Calculated properties

According to r2SCAN, Rh6Zn5B (Immm) has an unscreened Drude plasma frequency ħω_p of 5.60 eV, a minimum Drude plasma frequency over polarization directions of 5.19 eV, a lowest plasmon excitation energy of 16.99 eV, a solar absorptance α_s (opaque) of 38 %, a visible light transmittance of a 10 nm film of 27 % and a width of the energy range where the principal components of Re ε differ in sign of 0.00 eV. According to r2SCAN, Y5In2As (I4/mcm) has an unscreened Drude plasma frequency ħω_p of 1.87 eV, a minimum Drude plasma frequency over polarization directions of 1.81 eV, a lowest plasmon excitation energy of 13.24 eV, a negative of the ratio of the real to the imaginary part of the permittivity at 633 nm of 0.17, a solar absorptance α_s (opaque) of 49 % and a visible light transmittance of a 10 nm film of 33 %. According to r2SCAN, NaTl-type LiZn has an unscreened Drude plasma frequency ħω_p of 8.07 eV, a lowest plasmon excitation energy of 3.10 eV, a width of the transparent window on the high-energy side of the plasmon of 0.00 eV, a negative of the ratio of the real to the imaginary part of the permittivity at 633 nm of 5.5, a solar absorptance α_s (opaque) of 14 % and a visible light transmittance of a 10 nm film of 57 %. According to r2SCAN, Ba2PdPt3 (R-3m) has an unscreened Drude plasma frequency ħω_p of 2.50 eV, a minimum Drude plasma frequency over polarization directions of 1.88 eV, a lowest plasmon excitation energy of 11.29 eV, a solar absorptance α_s (opaque) of 48 %, a visible light transmittance of a 10 nm film of 20 % and a width of the energy range where the principal components of Re ε differ in sign of 0.00 eV. At the r2SCAN level, VFeRu (P-3m1) shows an unscreened Drude plasma frequency ħω_p of 4.11 eV, a minimum Drude plasma frequency over polarization directions of 3.99 eV, a lowest plasmon excitation energy of 10.23 eV, a solar absorptance α_s (opaque) of 38 %, a visible light transmittance of a 10 nm film of 12 % and a width of the energy range where the principal components of Re ε differ in sign of 0.00 eV. According to r2SCAN, MgIn2Ga6 (P6/mmm) has an unscreened Drude plasma frequency ħω_p of 8.90 eV, a minimum Drude plasma frequency over polarization directions of 8.69 eV, a lowest plasmon excitation energy of 12.82 eV, a negative of the ratio of the real to the imaginary part of the permittivity at 633 nm of 2.8, a solar absorptance α_s (opaque) of 8 % and a visible light transmittance of a 10 nm film of 14 %. According to r2SCAN, Sc2Mg3Al3 (Pm) has an unscreened Drude plasma frequency ħω_p of 3.94 eV, a minimum Drude plasma frequency over polarization directions of 3.36 eV, a lowest plasmon excitation energy of 13.48 eV, a negative of the ratio of the real to the imaginary part of the permittivity at 633 nm of 0.21, a solar absorptance α_s (opaque) of 39 % and a visible light transmittance of a 10 nm film of 22 %. At the r2SCAN level, CrFeRh2 (I-4m2) shows an unscreened Drude plasma frequency ħω_p of 3.88 eV, a minimum Drude plasma frequency over polarization directions of 3.45 eV, a lowest plasmon excitation energy of 9.78 eV, a negative of the ratio of the real to the imaginary part of the permittivity at 633 nm of 0.11, a solar absorptance α_s (opaque) of 35 % and a visible light transmittance of a 10 nm film of 13 %. At the r2SCAN level, PrPdZn (P-62m) shows an unscreened Drude plasma frequency ħω_p of 3.67 eV, a minimum Drude plasma frequency over polarization directions of 3.18 eV, a lowest plasmon excitation energy of 11.63 eV, a negative of the ratio of the real to the imaginary part of the permittivity at 633 nm of 0.27, a solar absorptance α_s (opaque) of 38 % and a visible light transmittance of a 10 nm film of 29 %. At the r2SCAN level, Mg9In2Bi (P4/mmm) shows an unscreened Drude plasma frequency ħω_p of 6.65 eV, a minimum Drude plasma frequency over polarization directions of 5.99 eV, a lowest plasmon excitation energy of 11.78 eV, a negative of the ratio of the real to the imaginary part of the permittivity at 633 nm of 0.95, a solar absorptance α_s (opaque) of 22 % and a visible light transmittance of a 10 nm film of 16 %. At the r2SCAN level, Cu2AgZn6 (C2/m) shows an unscreened Drude plasma frequency ħω_p of 7.49 eV, a minimum Drude plasma frequency over polarization directions of 7.23 eV, a lowest plasmon excitation energy of 12.21 eV, a negative of the ratio of the real to the imaginary part of the permittivity at 633 nm of 0.38, a solar absorptance α_s (opaque) of 25 % and a visible light transmittance of a 10 nm film of 16 %. According to r2SCAN, CaLa2In (P4/mmm) has an unscreened Drude plasma frequency ħω_p of 2.90 eV, a minimum Drude plasma frequency over polarization directions of 1.90 eV, a lowest plasmon excitation energy of 10.74 eV, a negative of the ratio of the real to the imaginary part of the permittivity at 633 nm of 0.28, a solar absorptance α_s (opaque) of 40 % and a visible light transmittance of a 10 nm film of 28 %. According to r2SCAN, Cu3HfS4 (Amm2) has an unscreened Drude plasma frequency ħω_p of 2.56 eV, a minimum Drude plasma frequency over polarization directions of 2.35 eV, a lowest plasmon excitation energy of 19.54 eV, a solar absorptance α_s (opaque) of 68 %, a visible light transmittance of a 10 nm film of 50 % and a width of the energy range where the principal components of Re ε differ in sign of 0.00 eV. According to r2SCAN, CaPd4SnP2 (P4/mmm) has an unscreened Drude plasma frequency ħω_p of 4.78 eV, a minimum Drude plasma frequency over polarization directions of 3.96 eV, a lowest plasmon excitation energy of 13.26 eV, a negative of the ratio of the real to the imaginary part of the permittivity at 633 nm of 0.55, a solar absorptance α_s (opaque) of 43 % and a visible light transmittance of a 10 nm film of 44 %. At the r2SCAN level, Mg2Au3Ga2 (C2/m) shows an unscreened Drude plasma frequency ħω_p of 5.78 eV, a minimum Drude plasma frequency over polarization directions of 3.62 eV, a lowest plasmon excitation energy of 11.50 eV, a negative of the ratio of the real to the imaginary part of the permittivity at 633 nm of 0.15, a solar absorptance α_s (opaque) of 33 % and a visible light transmittance of a 10 nm film of 20 %. According to r2SCAN+rVV10, Y6Bi2As3Te (C2/m) has an unscreened Drude plasma frequency ħω_p of 3.04 eV, a minimum Drude plasma frequency over polarization directions of 2.82 eV, a lowest plasmon excitation energy of 0.77 eV, an interband threshold energy E_ib of 0.75 eV, a width of the transparent window on the high-energy side of the plasmon of 0.00 eV and a solar absorptance α_s (opaque) of 64 %. According to r2SCAN, TiNbAlC (P-6m2) has an unscreened Drude plasma frequency ħω_p of 3.24 eV, a minimum Drude plasma frequency over polarization directions of 2.44 eV, a lowest plasmon excitation energy of 17.67 eV, a solar absorptance α_s (opaque) of 48 %, a visible light transmittance of a 10 nm film of 30 % and a width of the energy range where the principal components of Re ε differ in sign of 0.00 eV. At the r2SCAN level, Zr3C2 (Fddd) shows an unscreened Drude plasma frequency ħω_p of 2.68 eV, a minimum Drude plasma frequency over polarization directions of 2.27 eV, a lowest plasmon excitation energy of 16.60 eV, a solar absorptance α_s (opaque) of 51 %, a visible light transmittance of a 10 nm film of 35 % and a width of the energy range where the principal components of Re ε differ in sign of 0.00 eV. According to r2SCAN, NbCuGa (P21/m) has an unscreened Drude plasma frequency ħω_p of 3.95 eV, a minimum Drude plasma frequency over polarization directions of 3.45 eV, a lowest plasmon excitation energy of 18.01 eV, a solar absorptance α_s (opaque) of 44 %, a visible light transmittance of a 10 nm film of 21 % and a width of the energy range where the principal components of Re ε differ in sign of 0.00 eV. At the r2SCAN level, Mo2AlB2 (P4/mbm) shows an unscreened Drude plasma frequency ħω_p of 4.44 eV, a minimum Drude plasma frequency over polarization directions of 3.74 eV, a lowest plasmon excitation energy of 23.31 eV, a solar absorptance α_s (opaque) of 50 %, a visible light transmittance of a 10 nm film of 19 % and a width of the energy range where the principal components of Re ε differ in sign of 0.00 eV. At the r2SCAN level, ScWC2 (P63/mmc) shows an unscreened Drude plasma frequency ħω_p of 4.26 eV, a minimum Drude plasma frequency over polarization directions of 3.45 eV, a lowest plasmon excitation energy of 17.12 eV, a solar absorptance α_s (opaque) of 55 %, a visible light transmittance of a 10 nm film of 41 % and a width of the energy range where the principal components of Re ε differ in sign of 0.00 eV. At the r2SCAN level, Fe6CN (R-3) shows an unscreened Drude plasma frequency ħω_p of 3.65 eV, a lowest plasmon excitation energy of 12.52 eV, a solar absorptance α_s (opaque) of 43 %, a visible light transmittance of a 10 nm film of 22 %, a width of the energy range where the principal components of Re ε differ in sign of 0.00 eV and an avg. Im ε_inter for λ from 800 to 2500 nm of 36. According to r2SCAN, CaRuIrSi2 (I-4m2) has an unscreened Drude plasma frequency ħω_p of 3.95 eV, a minimum Drude plasma frequency over polarization directions of 3.70 eV, a lowest plasmon excitation energy of 14.96 eV, a solar absorptance α_s (opaque) of 51 %, a visible light transmittance of a 10 nm film of 29 % and a width of the energy range where the principal components of Re ε differ in sign of 0.00 eV. According to r2SCAN, Ti5As3N (P63/mcm) has an unscreened Drude plasma frequency ħω_p of 2.27 eV, a minimum Drude plasma frequency over polarization directions of 1.90 eV, a lowest plasmon excitation energy of 19.87 eV, a negative of the ratio of the real to the imaginary part of the permittivity at 633 nm of 0.05, a solar absorptance α_s (opaque) of 44 % and a visible light transmittance of a 10 nm film of 26 %. At the r2SCAN level, Nb3Mo4Cr (P4/mmm) shows an unscreened Drude plasma frequency ħω_p of 6.99 eV, a minimum Drude plasma frequency over polarization directions of 6.13 eV, a lowest plasmon excitation energy of 11.19 eV, a negative of the ratio of the real to the imaginary part of the permittivity at 633 nm of 0.22, a solar absorptance α_s (opaque) of 32 % and a visible light transmittance of a 10 nm film of 15 %. According to r2SCAN, SrAu6Bi2 (Immm) has an unscreened Drude plasma frequency ħω_p of 4.24 eV, a minimum Drude plasma frequency over polarization directions of 3.57 eV, a lowest plasmon excitation energy of 10.93 eV, a negative of the ratio of the real to the imaginary part of the permittivity at 633 nm of 0.20, a solar absorptance α_s (opaque) of 39 % and a visible light transmittance of a 10 nm film of 22 %. At the r2SCAN level, Sc3TiSn2C2 (P3m1) shows an unscreened Drude plasma frequency ħω_p of 4.12 eV, a minimum Drude plasma frequency over polarization directions of 1.12 eV, a lowest plasmon excitation energy of 14.47 eV, a negative of the ratio of the real to the imaginary part of the permittivity at 633 nm of 0.08, a solar absorptance α_s (opaque) of 47 % and a visible light transmittance of a 10 nm film of 31 %. At the r2SCAN level, La3Al3Ge2 (Cmcm) shows an unscreened Drude plasma frequency ħω_p of 2.54 eV, a minimum Drude plasma frequency over polarization directions of 2.40 eV, a lowest plasmon excitation energy of 13.25 eV, a solar absorptance α_s (opaque) of 49 %, a visible light transmittance of a 10 nm film of 28 % and a width of the energy range where the principal components of Re ε differ in sign of 0.00 eV. According to r2SCAN, TbRe2SiC (Cmcm) has an unscreened Drude plasma frequency ħω_p of 3.32 eV, a minimum Drude plasma frequency over polarization directions of 2.40 eV, a lowest plasmon excitation energy of 19.38 eV, a negative of the ratio of the real to the imaginary part of the permittivity at 633 nm of 0.03, a solar absorptance α_s (opaque) of 43 % and a visible light transmittance of a 10 nm film of 23 %. At the r2SCAN level, Ca6Pd5Sn (Immm) shows an unscreened Drude plasma frequency ħω_p of 3.42 eV, a minimum Drude plasma frequency over polarization directions of 3.01 eV, a lowest plasmon excitation energy of 10.17 eV, a negative of the ratio of the real to the imaginary part of the permittivity at 633 nm of 1.3, a solar absorptance α_s (opaque) of 32 % and a visible light transmittance of a 10 nm film of 47 %. According to r2SCAN, V6MoRh (Cmmm) has an unscreened Drude plasma frequency ħω_p of 5.15 eV, a minimum Drude plasma frequency over polarization directions of 4.91 eV, a lowest plasmon excitation energy of 10.66 eV, a negative of the ratio of the real to the imaginary part of the permittivity at 633 nm of 0.15, a solar absorptance α_s (opaque) of 33 % and a visible light transmittance of a 10 nm film of 16 %. At the r2SCAN level, ScTiAl6 (P-6m2) shows an unscreened Drude plasma frequency ħω_p of 3.76 eV, a minimum Drude plasma frequency over polarization directions of 3.23 eV, a lowest plasmon excitation energy of 16.13 eV, a solar absorptance α_s (opaque) of 41 %, a visible light transmittance of a 10 nm film of 16 % and a width of the energy range where the principal components of Re ε differ in sign of 0.00 eV.